Relaxed structures from a DFT study of interstitial Cl at the perfect screw dislocation in Ge (Fd-3m)

They can include metastable forms and reference structures, such as a clean host or a free molecule. Learned potentials proposed many of the starting structures, and made any amorphous part.

The defect in the dipole's cell (ClGe576), relaxed in r2SCAN:
577
Lattice="21.2816 -19.7002 2.0054 20.7081 19.7002 -2.014 0 0 16.0607" pbc="T T T"
Ge 30.175 10.223 -0.893
Ge 13.861 6.894 -0.667
Ge 27.835 7.026 -0.684
Ge 13.865 9.352 -0.742
Ge 27.827 9.478 -0.708
Ge 16.187 10.18 -0.608
Ge 16.192 12.634 -0.602
Ge 25.474 13.596 -0.588
Ge 18.545 6.126 -0.484
Ge 25.523 6.189 -0.497
Ge 20.857 6.973 -0.456
Ge 20.846 9.434 -0.519
Ge 23.161 10.284 -0.543
Ge 23.156 12.747 -0.514
Ge 18.5 13.491 -0.504
Ge 18.487 15.95 -0.397
Ge 20.79 16.81 -0.356
Ge 23.244 2.886 -0.261
Ge 18.571 3.667 -0.327
Ge 25.559 3.729 -0.321
Ge 34.099 2.528 -0.141
Ge 20.739 19.266 -0.121
Ge 16.444 0.365 -0.026
Ge 23.29 0.425 -0.043
Ge 14.187 -0.489 0.052
Ge 5.844 0.474 0.062
Ge 36.239 3.624 0.199
Ge 30.115 0.569 0.323
Ge 5.726 2.923 0.336
Ge 25.761 -3.663 0.414
Ge 14.11 -2.955 0.381
Ge 28.083 -2.816 0.553
Ge 8.054 3.669 0.606
Ge 11.829 -3.889 0.679
Ge 8.045 6.148 0.718
Ge 11.817 -6.311 0.77
Ge 30.46 -6.973 0.857
Ge 10.355 9.414 0.997
Ge 9.467 -7.005 1.146
Ge 31.384 6.832 1.099
Ge 10.357 6.947 1.081
Ge 31.371 9.34 1.059
Ge 32.777 -6.177 1.196
Ge 12.691 10.184 1.219
Ge 32.781 -3.698 1.278
Ge 28.989 6.269 1.325
Ge 26.662 10.293 1.334
Ge 7.057 -2.764 1.443
Ge 12.749 2.789 1.4
Ge 15.044 6.096 1.392
Ge 17.356 9.387 1.427
Ge 24.337 9.469 1.449
Ge 26.663 12.762 1.368
Ge 15.023 13.433 1.389
Ge 35.133 -2.989 1.488
Ge 29.097 3.856 1.459
Ge 17.362 6.928 1.493
Ge 24.348 7.007 1.506
Ge 19.67 10.232 1.482
Ge 19.663 12.691 1.506
Ge 21.974 13.54 1.511
Ge 4.744 -3.636 1.556
Ge 15.063 3.633 1.552
Ge 22.033 6.159 1.56
Ge 21.949 15.999 1.634
Ge 10.754 -0.573 1.673
Ge 35.058 -0.551 1.713
Cl 32.878 2.62 1.723
Ge 19.748 2.842 1.713
Ge 26.779 2.915 1.68
Ge 22.048 3.696 1.708
Ge 37.363 0.335 1.872
Ge 2.307 0.434 1.944
Ge 17.538 -0.469 2.043
Ge 24.4 -0.399 2.019
Ge 12.97 0.361 1.965
Ge 19.839 0.387 1.995
Ge 26.667 0.447 1.956
Ge 6.975 -0.332 2.099
Ge 20.089 -16.85 2.163
Ge 22.38 -15.988 2.229
Ge 37.379 2.793 2.164
Ge 22.243 -3.705 2.309
Ge 17.589 -2.928 2.284
Ge 4.566 3.741 2.348
Ge 22.325 -13.531 2.408
Ge 19.952 -7.012 2.441
Ge 15.282 -3.775 2.39
Ge 24.55 -2.849 2.356
Ge 17.64 -12.786 2.47
Ge 24.637 -12.686 2.492
Ge 17.637 -10.321 2.532
Ge 24.634 -10.225 2.535
Ge 19.957 -9.474 2.482
Ge 15.291 -6.235 2.534
Ge 22.267 -6.165 2.45
Ge 15.308 -13.627 2.572
Ge 26.957 -6.922 2.615
Ge 10.619 -2.895 2.621
Ge 26.95 -9.381 2.676
Ge 29.314 -3.647 2.686
Ge 9.202 3.006 2.746
Ge 12.972 -9.527 2.766
Ge 12.977 -7.07 2.762
Ge 29.294 -6.123 2.803
Ge 9.104 0.598 3.036
Ge 30.113 0.63 2.981
Ge 30.157 10.276 3.075
Ge 33.976 -7.063 3.205
Ge 8.285 -6.115 3.193
Ge 11.545 6.107 3.161
Ge 32.487 6.104 3.2
Ge 8.306 -3.644 3.291
Ge 31.635 -2.888 3.31
Ge 11.55 3.637 3.308
Ge 13.858 9.388 3.282
Ge 27.827 9.484 3.325
Ge 13.867 6.922 3.356
Ge 27.831 7.023 3.382
Ge 16.185 10.197 3.417
Ge 16.18 12.654 3.431
Ge 25.475 13.58 3.408
Ge 36.312 -3.824 3.487
Ge 30.088 3.009 3.54
Ge 18.54 6.113 3.525
Ge 25.511 6.195 3.516
Ge 20.846 9.425 3.49
Ge 23.161 10.272 3.465
Ge 23.159 12.733 3.493
Ge 18.494 13.499 3.518
Ge 38.605 -2.939 3.628
Ge 3.542 -2.837 3.616
Ge 16.256 2.805 3.618
Ge 25.524 3.733 3.642
Ge 20.852 6.964 3.55
Ge 18.475 15.958 3.632
Ge 23.222 2.883 3.73
Ge 18.565 3.654 3.678
Ge 20.778 16.815 3.672
Ge 38.574 -0.48 3.846
Ge 34.078 0.234 3.843
Ge 27.994 -0.337 3.916
Ge 40.87 0.383 3.919
Ge 20.708 19.271 3.936
Ge 3.384 -0.393 3.953
Ge 21.009 -0.433 4.032
Ge 16.306 0.358 3.994
Ge 23.293 0.427 4.012
Ge 5.639 0.462 4.045
Ge 13.986 -0.501 4.1
Ge 23.556 -16.811 4.214
Ge 18.95 -16.036 4.206
Ge 31.808 -0.562 4.241
Ge 36.286 3.646 4.211
Ge 18.762 -3.746 4.307
Ge 21.069 -2.891 4.285
Ge 18.842 -13.58 4.441
Ge 21.155 -12.727 4.432
Ge 18.781 -6.208 4.444
Ge 25.751 -3.643 4.428
Ge 14.108 -2.95 4.392
Ge 5.718 2.924 4.363
Ge 32.205 3.919 4.375
Ge 25.81 -13.503 4.502
Ge 21.142 -10.265 4.488
Ge 23.46 -9.421 4.529
Ge 16.465 -7.053 4.528
Ge 23.454 -6.958 4.482
Ge 28.067 -2.78 4.548
Ge 16.46 -9.519 4.564
Ge 25.773 -6.112 4.578
Ge 34.189 2.543 4.638
Ge 14.11 -12.84 4.684
Ge 28.128 -12.688 4.681
Ge 14.136 -10.369 4.724
Ge 28.126 -10.232 4.7
Ge 11.773 -3.695 4.65
Ge 7.994 3.858 4.667
Ge 7.999 6.277 4.75
Ge 11.771 -6.174 4.765
Ge 30.46 -6.992 4.878
Ge 30.453 -9.452 4.953
Ge 10.359 9.423 5.015
Ge 9.45 -6.959 5.134
Ge 10.353 6.962 5.09
Ge 31.282 7.134 5.13
Ge 31.294 9.554 5.085
Ge 32.812 -6.305 5.199
Ge 32.826 -3.886 5.262
Ge 12.688 10.201 5.265
Ge 26.644 10.322 5.344
Ge 7.07 -2.809 5.418
Ge 12.762 2.75 5.445
Ge 15.045 6.078 5.405
Ge 28.995 6.182 5.374
Ge 17.361 9.375 5.438
Ge 26.646 12.777 5.385
Ge 15.018 13.449 5.443
Ge 35.155 -3.075 5.501
Ge 28.84 3.693 5.541
Ge 17.366 6.915 5.507
Ge 24.332 7.006 5.519
Ge 24.333 9.468 5.463
Ge 19.676 10.226 5.495
Ge 19.673 12.688 5.517
Ge 21.988 13.54 5.521
Ge 4.753 -3.66 5.553
Ge 15.076 3.61 5.57
Ge 22.021 6.162 5.573
Ge 21.967 16.001 5.641
Ge 9.075 0.549 5.676
Ge 19.745 2.846 5.721
Ge 26.566 2.915 5.717
Ge 22.045 3.702 5.714
Ge 35.264 -0.661 5.758
Ge 37.471 0.345 5.894
Ge 26.829 0.469 5.943
Ge 17.537 -0.468 6.005
Ge 6.858 -0.382 5.961
Ge 24.514 -0.399 6.029
Ge 2.297 0.431 6.021
Ge 19.82 0.39 5.981
Ge 12.853 0.316 6.129
Ge 20.127 -16.858 6.178
Ge 22.407 -15.997 6.242
Ge 37.459 2.818 6.169
Ge 22.248 -3.697 6.328
Ge 17.586 -2.922 6.289
Ge 22.336 -13.539 6.424
Ge 15.281 -3.767 6.406
Ge 24.558 -2.845 6.382
Ge 4.55 3.739 6.373
Ge 17.668 -12.768 6.49
Ge 24.646 -12.692 6.508
Ge 19.968 -9.462 6.499
Ge 19.959 -7.002 6.46
Ge 15.295 -6.224 6.538
Ge 22.274 -6.157 6.468
Ge 15.355 -13.615 6.604
Ge 17.652 -10.306 6.55
Ge 24.633 -10.233 6.551
Ge 26.948 -6.953 6.624
Ge 9.207 2.872 6.613
Ge 26.957 -9.418 6.685
Ge 12.971 -7.03 6.724
Ge 29.266 -3.665 6.671
Ge 12.951 -9.486 6.751
Ge 29.269 -6.135 6.812
Ge 10.623 -3.024 6.783
Ge 31.703 -0.589 6.868
Ge 32.093 3.981 6.902
Ge 10.722 -0.615 7.06
Ge 34.071 2.593 7.143
Ge 32.443 6.364 7.122
Ge 30.122 10.34 7.139
Ge 8.265 -6.114 7.214
Ge 31.612 -3.002 7.177
Ge 11.526 6.1 7.168
Ge 33.97 -7.043 7.271
Ge 8.268 -3.648 7.332
Ge 11.513 3.628 7.29
Ge 13.867 9.349 7.289
Ge 27.805 9.509 7.324
Ge 13.863 6.891 7.364
Ge 27.793 7.058 7.356
Ge 16.192 10.17 7.429
Ge 16.198 12.622 7.439
Ge 25.481 13.593 7.437
Ge 36.289 -3.8 7.548
Ge 18.548 6.123 7.546
Ge 25.488 6.202 7.533
Ge 20.852 9.431 7.51
Ge 23.167 10.279 7.483
Ge 23.164 12.742 7.513
Ge 18.504 13.489 7.529
Ge 3.57 -2.844 7.619
Ge 33.919 0.207 7.613
Ge 16.279 2.814 7.645
Ge 29.989 2.972 7.605
Ge 20.86 6.97 7.572
Ge 18.489 15.949 7.637
Ge 38.587 -2.931 7.662
Ge 18.582 3.665 7.699
Ge 25.447 3.745 7.713
Ge 20.794 16.807 7.677
Ge 23.17 2.884 7.765
Ge 38.54 -0.474 7.91
Ge 20.74 19.264 7.911
Ge 3.532 -0.395 7.973
Ge 20.98 -0.433 8.023
Ge 16.449 0.368 8.002
Ge 23.278 0.425 7.982
Ge 40.822 0.39 7.973
Ge 14.191 -0.482 8.08
Ge 27.883 -0.36 8.071
Ge 5.846 0.473 8.093
Ge 36.105 3.604 8.119
Ge 19.011 -16.031 8.224
Ge 23.53 -16.81 8.261
Ge 18.755 -3.735 8.319
Ge 21.061 -2.888 8.297
Ge 21.165 -12.722 8.445
Ge 25.757 -3.659 8.446
Ge 14.113 -2.944 8.409
Ge 30.101 0.6 8.365
Ge 5.727 2.921 8.375
Ge 18.861 -13.579 8.456
Ge 25.811 -13.503 8.529
Ge 21.147 -10.264 8.502
Ge 23.462 -9.421 8.544
Ge 16.462 -7.035 8.541
Ge 23.454 -6.961 8.499
Ge 18.778 -6.196 8.458
Ge 16.463 -9.494 8.572
Ge 25.773 -6.123 8.591
Ge 28.074 -2.803 8.586
Ge 8.055 3.67 8.64
Ge 14.118 -12.763 8.674
Ge 28.122 -12.666 8.749
Ge 14.13 -10.297 8.725
Ge 28.124 -10.213 8.746
Ge 11.831 -3.873 8.709
Ge 8.045 6.149 8.75
Ge 11.813 -6.29 8.801
Ge 30.457 -6.971 8.887
Ge 30.459 -9.439 8.97
Ge 10.356 9.415 9.027
Ge 10.358 6.948 9.111
Ge 31.308 9.549 9.105
Ge 9.443 -6.922 9.173
Ge 32.772 -6.167 9.223
Ge 31.295 7.128 9.173
Ge 12.692 10.187 9.246
Ge 32.763 -3.684 9.303
Ge 12.756 2.791 9.43
Ge 15.048 6.095 9.424
Ge 28.955 6.32 9.358
Ge 26.654 10.309 9.375
Ge 26.66 12.775 9.406
Ge 15.017 13.456 9.408
Ge 35.09 -2.911 9.518
Ge 7.065 -2.772 9.468
Ge 28.855 3.9 9.548
Ge 17.369 6.921 9.526
Ge 24.336 7.014 9.547
Ge 17.363 9.378 9.46
Ge 24.334 9.475 9.487
Ge 19.676 10.227 9.513
Ge 19.67 12.687 9.536
Ge 21.982 13.535 9.541
Ge 4.751 -3.639 9.582
Ge 15.072 3.633 9.583
Ge 22.026 6.161 9.598
Ge 10.758 -0.569 9.703
Ge 26.617 2.933 9.722
Ge 21.958 15.993 9.661
Ge 34.956 -0.44 9.765
Ge 19.74 2.844 9.755
Ge 22.033 3.699 9.759
Ge 37.297 0.358 9.903
Ge 24.381 -0.402 10.048
Ge 2.308 0.432 9.977
Ge 12.975 0.364 9.996
Ge 19.84 0.389 10.028
Ge 26.635 0.46 9.986
Ge 17.54 -0.464 10.074
Ge 6.981 -0.337 10.125
Ge 20.073 -16.853 10.245
Ge 37.168 2.808 10.191
Ge 22.37 -15.992 10.292
Ge 22.237 -3.707 10.34
Ge 17.593 -2.921 10.315
Ge 22.327 -13.533 10.445
Ge 15.286 -3.761 10.419
Ge 24.542 -2.85 10.387
Ge 4.565 3.739 10.389
Ge 32.393 3.692 10.361
Ge 17.638 -12.791 10.486
Ge 24.638 -12.688 10.526
Ge 19.955 -9.475 10.509
Ge 19.95 -7.013 10.471
Ge 22.265 -6.166 10.481
Ge 15.312 -13.643 10.584
Ge 17.636 -10.324 10.554
Ge 24.633 -10.227 10.568
Ge 26.954 -6.923 10.646
Ge 15.296 -6.217 10.562
Ge 26.948 -9.382 10.708
Ge 29.303 -3.649 10.713
Ge 10.622 -2.888 10.657
Ge 12.964 -9.486 10.8
Ge 12.981 -7.039 10.793
Ge 29.289 -6.123 10.833
Ge 9.208 3.008 10.775
Ge 30.084 0.673 11.015
Ge 32.471 6.084 11.013
Ge 9.107 0.6 11.065
Ge 33.975 -7.059 11.228
Ge 8.279 -6.092 11.248
Ge 11.547 6.109 11.191
Ge 30.141 10.328 11.164
Ge 8.305 -3.628 11.334
Ge 31.616 -2.885 11.338
Ge 11.556 3.638 11.338
Ge 13.86 9.391 11.309
Ge 30.204 3.089 11.399
Ge 13.869 6.924 11.386
Ge 27.817 7.05 11.418
Ge 27.817 9.508 11.372
Ge 16.186 10.201 11.439
Ge 16.179 12.661 11.444
Ge 25.475 13.581 11.448
Ge 36.294 -3.791 11.492
Ge 20.848 9.424 11.527
Ge 23.162 10.272 11.505
Ge 23.159 12.733 11.53
Ge 18.494 13.503 11.54
Ge 38.595 -2.926 11.649
Ge 3.551 -2.843 11.645
Ge 18.542 6.112 11.563
Ge 25.504 6.207 11.558
Ge 20.854 6.963 11.591
Ge 18.476 15.964 11.647
Ge 16.258 2.806 11.656
Ge 18.567 3.653 11.724
Ge 25.494 3.746 11.724
Ge 20.782 16.816 11.692
Ge 23.205 2.887 11.793
Ge 38.559 -0.463 11.85
Ge 27.978 -0.325 11.936
Ge 33.948 0.415 11.904
Ge 40.857 0.389 11.939
Ge 20.712 19.273 11.948
Ge 3.392 -0.398 11.979
Ge 16.309 0.359 12.028
Ge 23.29 0.429 12.048
Ge 13.99 -0.499 12.133
Ge 21.007 -0.432 12.067
Ge 5.648 0.455 12.074
Ge 18.807 -16.042 12.239
Ge 23.553 -16.814 12.262
Ge 18.762 -3.744 12.339
Ge 21.068 -2.889 12.318
Ge 31.756 -0.563 12.281
Ge 33.635 2.882 12.306
Ge 36.01 3.628 12.301
Ge 14.111 -2.947 12.425
Ge 5.731 2.919 12.392
Ge 18.824 -13.583 12.465
Ge 25.81 -13.505 12.536
Ge 21.142 -12.734 12.46
Ge 21.134 -10.27 12.517
Ge 23.451 -6.96 12.513
Ge 18.783 -6.204 12.474
Ge 25.749 -3.643 12.458
Ge 16.461 -9.51 12.582
Ge 23.453 -9.425 12.56
Ge 16.468 -7.047 12.553
Ge 25.771 -6.112 12.609
Ge 28.063 -2.772 12.573
Ge 14.099 -12.823 12.664
Ge 28.128 -12.688 12.713
Ge 14.145 -10.362 12.736
Ge 28.127 -10.231 12.73
Ge 11.776 -3.688 12.686
Ge 8.003 3.858 12.697
Ge 11.772 -6.165 12.805
Ge 8.002 6.278 12.78
Ge 30.463 -6.99 12.905
Ge 30.455 -9.45 12.982
Ge 10.361 9.425 13.043
Ge 10.354 6.964 13.12
Ge 31.338 6.982 13.07
Ge 31.335 9.438 13.088
Ge 9.444 -6.921 13.206
Ge 32.817 -6.301 13.223
Ge 32.827 -3.882 13.276
Ge 12.69 10.204 13.292
Ge 15.043 6.08 13.435
Ge 29.022 6.165 13.371
Ge 26.644 10.324 13.394
Ge 26.645 12.779 13.43
Ge 15.019 13.461 13.448
Ge 35.14 -3.018 13.493
Ge 7.072 -2.814 13.463
Ge 12.761 2.749 13.477
Ge 29.017 3.685 13.507
Ge 17.363 6.92 13.537
Ge 17.358 9.381 13.465
Ge 24.333 9.47 13.507
Ge 19.673 10.23 13.525
Ge 19.669 12.692 13.544
Ge 4.754 -3.66 13.589
Ge 15.072 3.612 13.603
Ge 22.027 6.162 13.614
Ge 24.339 7.008 13.566
Ge 21.983 13.543 13.551
Ge 35.259 -0.581 13.697
Ge 9.077 0.547 13.707
Ge 26.697 2.926 13.724
Ge 21.963 16.005 13.669
Ge 19.748 2.845 13.771
Ge 22.051 3.702 13.777
Ge 37.479 0.349 13.913
Ge 17.537 -0.47 14.04
Ge 6.861 -0.386 13.997
Ge 2.301 0.431 14.041
Ge 19.82 0.388 14.018
Ge 26.838 0.472 13.97
Ge 24.52 -0.393 14.061
Ge 20.053 -16.852 14.191
Ge 12.852 0.315 14.161
Ge 37.342 2.81 14.175
Ge 22.358 -15.999 14.266
Ge 17.584 -2.925 14.321
Ge 15.279 -3.774 14.438
Ge 22.25 -3.696 14.359
Ge 24.562 -2.842 14.413
Ge 4.551 3.739 14.389
Ge 22.323 -13.54 14.453
Ge 17.645 -12.771 14.503
Ge 24.638 -12.695 14.539
Ge 19.96 -9.466 14.527
Ge 19.957 -7.004 14.49
Ge 22.273 -6.157 14.498
Ge 32.511 3.614 14.526
Ge 15.328 -13.615 14.602
Ge 17.641 -10.31 14.572
Ge 24.629 -10.236 14.58
Ge 15.294 -6.234 14.568
Ge 9.209 2.871 14.643
Ge 26.954 -9.42 14.715
Ge 26.95 -6.953 14.653
Ge 29.276 -3.665 14.696
Ge 12.965 -9.512 14.774
Ge 12.972 -7.05 14.754
Ge 29.273 -6.136 14.84
Ge 10.622 -3.027 14.819
Ge 31.734 -0.611 14.92
Ge 32.532 6.068 14.978
Ge 10.722 -0.617 15.093
Ge 31.631 -3.021 15.209
Ge 11.525 6.101 15.198
Ge 33.973 -7.039 15.296
Ge 8.268 -6.118 15.283
Ge 11.513 3.628 15.321
Ge 8.269 -3.65 15.388
Ge 36.293 -3.787 15.535
Ge 30.252 2.899 15.5
Ge 33.998 0.117 15.639
Ge 38.596 -2.932 15.679
Ge 3.566 -2.842 15.651
Ge 16.27 2.812 15.678
Ge 38.564 -0.477 15.922
Ge 3.53 -0.393 16.001
Ge 40.84 0.391 15.986
Ge 20.987 -0.431 16.057
Ge 27.892 -0.379 16.089
Ge 18.922 -16.03 16.237
Ge 23.529 -16.809 16.266
Ge 21.063 -2.888 16.329
Ge 18.756 -3.739 16.351
Ge 18.831 -13.576 16.479
Ge 21.146 -12.728 16.473
Ge 21.138 -10.269 16.531
Ge 23.452 -6.964 16.528
Ge 18.776 -6.201 16.488
Ge 25.811 -13.503 16.556
Ge 16.463 -9.509 16.603
Ge 23.456 -9.425 16.574
Ge 16.46 -7.047 16.572
Ge 25.773 -6.126 16.621
Ge 14.14 -12.8 16.672
Ge 28.122 -12.667 16.778
Ge 14.135 -10.329 16.756
Ge 28.124 -10.213 16.775
Ge 30.46 -9.441 17
